Calculated properties

HSE06 gives Cu4AgSn (C2) a lowest optical phonon frequency at Γ (imaginary shown as negative) of 42.76 cm⁻¹.

PET-OMat-S (machine-learned potential) gives Fe5Sn (P-3m1) a lowest optical phonon frequency at Γ (imaginary shown as negative) of 134.5 cm⁻¹.

PBEsol predicts that Ag3Pt (I4/mmm) has a lowest optical phonon frequency at Γ (imaginary shown as negative) of 116.4 cm⁻¹.

SevenNet-0 (machine-learned potential) gives Br5Cs2Rh (P4/mmm) a lowest optical phonon frequency at Γ (imaginary shown as negative) of -60.70 cm⁻¹.

PET-MAD-S 1.6 (machine-learned potential) predicts that Zr3Ru (Pm-3n) has a lowest optical phonon frequency at Γ (imaginary shown as negative) of 80.17 cm⁻¹.

PBEsol gives CGaOY (R-3m) a lowest optical phonon frequency at Γ (imaginary shown as negative) of 88.36 cm⁻¹, an ε_∞ (isotropic average) of 8.473 and a polarization-averaged long-wavelength refractive index of 2.911.

PET-OMat-S (machine-learned potential) gives AlBGa4N6 (P3m1) a lowest optical phonon frequency at Γ (imaginary shown as negative) of 76.22 cm⁻¹.

SevenNet-l3i5 (machine-learned potential) gives CaHfO6Pb2 (F-43m) a lowest optical phonon frequency at Γ (imaginary shown as negative) of -209.1 cm⁻¹.

PBEsol predicts that Ge2IrLiO6 (R3) has a lowest optical phonon frequency at Γ (imaginary shown as negative) of 174.8 cm⁻¹.

r2SCAN+D3(BJ) predicts that C8H4N2S2 (P21/c) (P = 6 GPa) has a lowest optical phonon frequency at Γ (imaginary shown as negative) of 54.05 cm⁻¹.

SevenNet-0 (machine-learned potential) predicts that Ta3Ru3GeSi2 (P-62m) has a lowest optical phonon frequency at Γ (imaginary shown as negative) of 32.28 cm⁻¹.

SevenNet-0 (machine-learned potential) predicts that CFe6N2 (P-31m) has a lowest optical phonon frequency at Γ (imaginary shown as negative) of 121.4 cm⁻¹.

MACE-MPA-0 (machine-learned potential) predicts that Co4RuNiAl2 (Cmmm) has a lowest optical phonon frequency at Γ (imaginary shown as negative) of 18.32 cm⁻¹.

PET-OMat-S+D3(BJ) (machine-learned potential) predicts that Ca4MgTe5 (R-3m) has a lowest optical phonon frequency at Γ (imaginary shown as negative) of 46.65 cm⁻¹.

r2SCAN+D3(BJ) predicts that C7H7ClO4 (P-1) (at 0.5 GPa) has a lowest optical phonon frequency at Γ (imaginary shown as negative) of 44.19 cm⁻¹.

r2SCAN gives ReRuFeAl (F-43m) (remark: doubtful) a lowest optical phonon frequency at Γ (imaginary shown as negative) of 140.1 cm⁻¹.

PET-OMat-S (machine-learned potential) predicts that ZrScRu (Pmmm) has a lowest optical phonon frequency at Γ (imaginary shown as negative) of 80.54 cm⁻¹.

r2SCAN+D3(BJ) predicts that Al2SeTe (P-6m2) has a lowest optical phonon frequency at Γ (imaginary shown as negative) of 19.43 cm⁻¹.

MACE-MPA-0 (machine-learned potential) gives InO4P (P6222) a lowest optical phonon frequency at Γ (imaginary shown as negative) of -102.8 cm⁻¹.

EAM (force field) predicts that CoPd5 (C2/m) has a lowest optical phonon frequency at Γ (imaginary shown as negative) of 89.61 cm⁻¹.

PBEsol predicts that SiTa6W (Pm-3) has a lowest optical phonon frequency at Γ (imaginary shown as negative) of 99.37 cm⁻¹.

PBEsol gives BaBi2 (P21/m) a lowest optical phonon frequency at Γ (imaginary shown as negative) of 30.13 cm⁻¹.

PBEsol0+SOC predicts that N4Rb2TiW (I-4) has a lowest optical phonon frequency at Γ (imaginary shown as negative) of 52.18 cm⁻¹.

MACE-MPA-0 (machine-learned potential) gives CrMn2Ir3 (Amm2) a lowest optical phonon frequency at Γ (imaginary shown as negative) of 89.36 cm⁻¹.